First-principles data

formula & space group & functional & mean imaginary part of the interband dielectric function from 800 to 2500 nm \\
\hline
ZrNb2C2 & Immm & r2SCAN & 23 \\